Computed values

Calculations on a Ge dangling bond (backed by three Ge) near the interface of GeO2 on Ge(001) (model 2) (2.3 Å into the Ge from interface 1, total charge 0, reaction: Ge• + H2 → Ge-H + H) with r2SCAN meta-GGA (remark: one path at one site in one model; the released atom ends up bonded, not free; not checked against measurements) yield a forward activation energy of 1.11 eV.

With PBE0-D3(BJ)//ωB97X-D3(BJ), we obtain for gaseous Fe(CO) (name: carbonyliron) (remark: a ground state's spin is unsure; the neutral has a lower form) an adiabatic ionization energy of 6.71 eV.

Calculations on Sb on S's site in zinc-blende CdS (space group F-43m) with r2SCAN with HSE06 band edges (remark: a further charge may be stable; this method missed its lab check) yield a lowest stable charge state q of -1 e.

Calculations on the reaction Pt(MeCp)(CH3)* → Pt(CH3)* + (MeCp)* on Pt(111) with r2SCAN+rVV10//rev-vdW-DF2 (remark: the same calculation in rev-vdW-DF2 missed its lab check) yield a transition-state energy relative to the adsorbed reactant of 0.51 eV.

Calculations on gaseous iPrNH2 (name: isopropylamine) with ωB97M-V//ωB97X-D3(BJ) yield a vertical IP of 9.39 eV and an adiabatic ionization energy of 8.62 eV.

With transition-state theory on ωB97M(2)//PBE0-D3(BJ), we obtain for the gas-phase reaction CdMe2 + NH3 → CdMe(NH2) + CH4 (remark: not checked against measurements; a structure keeps a stray imaginary mode; the barrier from the reactants' complex may be much higher) a log10 of the pseudo-first-order rate constant in s⁻¹ at 100 Pa of co-reactant and 200 °C of -10.2, a log10 of the pseudo-first-order rate constant in s⁻¹ at 100 Pa of co-reactant and 300 °C of -7.7 and a log10 of the pseudo-first-order rate constant in s⁻¹ at 100 Pa of co-reactant and 400 °C of -6.0.

Calculations on an Al substitutional on Ga complexed with a N substitutional on O in IGZO (space group P2/m) (cations ordered, energetically most favourable configuration at each charge) with r2SCAN meta-GGA (remark: the pair may not be bound; its two charges lie on unlike sites or axes; not checked against measurements) yield a (0/1-) defect level above the top of the valence band of 1.40 eV, a pressure coefficient of the (0/-1) charge transition level with respect to the valence band edge of -5 meV/GPa and a pressure dependence of the (0/-1) level depth below E_C, d(E_C − E_T)/dP of 25 meV/GPa.

With r2SCAN+rVV10, we obtain for the reaction H2O(g) → O(surface) + H2(g) on initially bare Ru(10-10), after adsorbing 13.1 O per nm² (0.92 nm² cell) (remark: this method missed its lab check; r2SCAN+rVV10's magnetism here may be an artefact) a mean reaction energy between zero coverage and this coverage of 0.05 eV.

With r2SCAN meta-GGA, we obtain for the Σ25 (430)[001] symmetric tilt grain boundary in CsCl-type NiAl (remark: not checked against measurements; may depend on the cell's size) an ideal work of separation of 2.95 J/m2.

With rev-vdW-DF2, we obtain for substitutional Te on the Mo site in freestanding 2H-MoTe2 monolayer (remark: not checked against measurements) a formation energy when neutral (from solid Te and bcc Mo) of 3.84 eV, a neutral-state formation energy at the Mo-rich chemical potential limit of 4.11 eV and a neutral-state formation energy at the Te-rich chemical potential limit of 3.31 eV.

With r2SCAN meta-GGA, we obtain for an O atom (bonded to 2 In and 1 Ga at 1.79 to 2.24 Å) in amorphous oxide with a metal composition of In:Ga:Zn = 2:1:2 (melt-quench model no. 3, without defects) (remark: such values missed their lab check; a learned potential made the glass) a ¹⁷O NMR quadrupolar coupling parameter C_Q of 4.34 MHz and a quadrupolar asymmetry of 0.78.

Calculations on a Sb substitutional on Al in aluminum nitride (growth conditions chosen to minimise the dopant's formation energy, chemical potentials of 0 eV (Sb) and -2.23 eV (Al) referenced to the elements) with r2SCAN with HSE06 band edges (remark: an unsure finite-size correction; not checked against measurements) yield a formation energy (charge +2, Fermi level at VBM) of -1.28 eV, a formation energy (charge -4, Fermi level at VBM) of 26.59 eV and a midgap formation energy of 4.32 eV.

With optB88-vdW//rev-vdW-DF2, we obtain for *Ni(CH2CHCH2)(CH2CCH2) → *Ni(CH2CHCH2) + *CH2CCH2 on the Si-terminated (111) facet of NiSi2 (remark: the same calculation in rev-vdW-DF2 missed its lab check) a transition-state energy relative to the adsorbed reactant of 0.70 eV.

With HISS, we obtain for O-site Cl in amorphous In-Zn mixed oxide ([In]:[Zn] = 1:3) (O site, d(O–Zn) = 1.98, 2.03, 2.04 Å and d(O–In) = 2.06 Å in the defect-free cell) (remark: a learned potential made the glass; not checked against measurements; one site in one model; the ion has left its site, so it's more like an interstitial near a neutral vacancy) a (1+/1-) defect level below the bottom of the conduction band of -0.49 eV.

With scalar-relativistic MP2, we obtain for the isolated neutral Ar–Ca diatomic system (zero of energy at infinitely separated atoms, lowest electronic state obtained) (remark: not checked against measurements) a pair interaction energy at an interatomic distance of 1.8 Å of 6.550 eV, a pair interaction energy at an interatomic distance of 2 Å of 3.289 eV, a pair interaction energy at an interatomic distance of 2.2 Å of 1.714 eV, a pair interaction energy at an interatomic distance of 2.4 Å of 0.963 eV, a pair interaction energy at an interatomic distance of 2.6 Å of 0.594 eV and a pair interaction energy at an interatomic distance of 2.8 Å of 0.393 eV.

Calculations on an N atom (in C6H18HfN3; bonded to 2 C and Hf) of the adsorbed product of the step Hf(NMe2)4 → Hf(NMe2)3* + NMe2* on Rh(111) (clean surface) (coverage 1.01 × 10¹⁴ cm⁻²) with r2SCAN on r2SCAN+rVV10 geometries (remark: the product may have lower forms; the hole is probably overscreened in this small cell) yield a final-state Bader charge of N, including the core-hole charge of -1.20 e and an adsorbate Bader electron gain in the core-hole state (overstates charge transfer) of 0.71.

With HISS, we obtain for a-HfO2/a-InGaZn4O7 interface with a nearby oxygen vacancy (distance from interface 1 into the amorphous HfO2: 5.4 Å) (remark: one site in one model; shallow levels aren't counted; the defect moves or rebonds away from this site; a lower structure may be missing) an only stable charge state within the gap of amorphous InGaZn4O7 of 2 e.

Calculations on a Si atom (bonded to 4 N at 1.65 to 1.88 Å; 1.6 Å from the defect's centre; 1.5 Å into the amorphous Si3N4 from the interface) at an N dangling bond (backed by two Si) (charge -1; 0.8 Å into the amorphous Si3N4 from the interface) in a stack of Si3N4/Si(111) with HSE06 hybrid DFT (remark: one small model of the interface) yield a net charge on Si from ground-state IAO population analysis of 1.40 e.

Calculations on the isolated neutral Na–Mg diatomic system (putative electronic ground state) with scalar-relativistic r2SCAN yield a HOMO energy at 2.4 Å of -2.90 eV, a HOMO energy at 2.6 Å of -2.93 eV, a HOMO energy at 2.8 Å of -2.96 eV and a HOMO energy at 3 Å of -3.00 eV.

Calculations on an O atom (bonded to 1 In, 1 Ga and 2 Zn; 3.97 Å from the defect) at interstitial H (charge +1; as a hydroxyl; nearest metals Ga at 2.5 Å, Zn at 2.5 Å, Zn at 2.5 Å, Zn at 2.6 Å and Zn at 2.9 Å) in amorphous oxide with a metal composition of In:Ga:Zn = 1:1:4 with LAK on r2SCAN geometries (remark: such values missed their lab check; a learned potential made the glass) yield a ¹⁷O NMR quadrupolar coupling parameter C_Q of -2.27 MHz.

With HSE06 on r2SCAN+rVV10 geometries, we obtain for La-doped layered hexagonal AlN (8.33% of cation sites, layers held flat) (epitaxially strained to the (0001) plane of the wurtzite phase at +2% biaxial strain, single Al44La4N48 SQS) (remark: not checked against measurements) a valence band maximum relative to that of the wurtzite film, aligned at the anions of 0.82 eV and a conduction-band edge referenced to that of the wurtzite film, with anion-site alignment of 0.21 eV.

With GGA-PBEsol, we obtain for RP Ba4Zr3O10 (stress-free, space group Cmce, the ideal Ruddlesden-Popper cell's axes a ≤ b, single domain at 0 K and fixed strain) (remark: its symmetry isn't settled) a lowest principal static k-value of 30.0, a middle eigenvalue of the static dielectric tensor of 48.1 and a largest principal zero-frequency dielectric constant of 57.4.

With rev-vdW-DF2 with HSE06 band edges, we obtain for an In substitutional on Zr in zirconia (space group Pca2_1) (atoms exchanged with reservoirs of the pure elements) (remark: not checked against measurements) a midgap formation energy of 6.00 eV and a most stable charge state with the Fermi level at midgap of -1 e.

With HSE06-D3(BJ)//r2SCAN+rVV10, we obtain for the reaction O-H* + HfCpCl3 → O-HfCl3* + CpH (HfCpCl3 = trichloro(cyclopentadienyl)hafnium) on amorphous HfO2 with 6.7 OH per nm² (1.19 nm² cell) (remark: not checked against measurements; one patch of a glass that a learned potential made) a reaction energy from the separated reactants to the adsorbed products of -1.82 eV, a ΔE_r for non-interacting reactants going to non-interacting products of -1.55 eV and a gaseous product desorption energy of 0.27 eV.

Calculations on an Au substitutional on Hf in ordered Hf0.5Zr0.5O2 (space group Cmmm) with r2SCAN with HSE06 band edges (remark: such peaks were too low in GaN) yield an emission maximum assuming radiative hole capture by a center of charge -2 of 1.75 eV.

With HSE06 hybrid DFT, we obtain for a Mg substitutional on Si in β-silicon nitride (charge -1, spin 1/2, about Cs symmetry, nucleus: Si with 4 N at 1.64 to 1.77 Å, 3.52 Å from the atom with the most spin, mean of 2 alike) a site spin magnetisation (Voronoi-cell integration) of 0.000 electrons, a PAW-sphere p spin population of the atom of -0.001 electrons and an integrated d spin density inside the atomic PAW sphere of 0.001 electrons.

Calculations on rock salt ZnO with Na on 16.7% of the cation sites and Al on 16.7% of the cation sites (stress-free, one quasi-random Zn32Na8Al8O48 cell) with r2SCAN+rVV10 yield an average effective coordination number of O of 5.3 and an average first-shell bond length of O of 2.081 Å.

Calculations on the aqueous cleavage of the Ge-O bond of GeH2(GeH3)-OH (a cluster model of germanium) by HF with H3O⁺ (reactants plus 3 explicit H2O, preformed etchant complex conc. 1 M, associative mechanism) with LC-ωPBE-D3(BJ)/SMD//B3LYP-D4 (remark: this method missed its lab check; no saddle was found, so a constrained structure stands in for it) yield a G(TS2) − G(separated reactants) for the Ge–O bond-breaking step at 25 °C of 14.3 kJ mol⁻¹.

With optB88-vdW on rev-vdW-DF2 geometries, we obtain for an ordered monolayer of the thiol C12H10S (R-SH → RS* + ½ H2, R = biphenyl-4-yl) on bare W(110) (4.04 molecules per nm², 2 per cell) (remark: not checked against measurements; noisy by about 0.05 eV) a Φ_bare of 5.07 eV.

With CCSD(T)//ωB97X-D3(BJ), we obtain for the gas-phase dissociation PMe2 → PMe + CH3 (remark: not checked against measurements) a dissociation energy at 0 K of 2.83 eV.

With r2SCAN+rVV10//rev-vdW-DF2, we obtain for the reaction Mo(N(CH3)2)4(g) + 16/3 O3(g) → Mo(s) + 8 CO2(g) + 12 H2(g) + 2 N2(g) (remark: this method missed its lab check, putting depositions too far uphill) a reaction energy (electronic) of -37.03 eV, a free energy change of the reaction at 200 °C, 1 bar of each gas of -48.57 eV, a free energy change of the reaction at 300 °C, 1 bar of each gas of -50.52 eV and a free energy change of the reaction at 400 °C, 1 bar of each gas of -52.49 eV.

Calculations on a Zn atom (bonded to 4 O at 1.95 to 2.04 Å) in amorphous oxide with a metal composition of In:Ga:Zn = 2:2:1 (melt-quench model no. 4, without defects) with r2SCAN with semicore states (remark: such values missed their lab check; a learned potential made the glass) yield a ⁶⁷Zn C_Q of -4.5 MHz.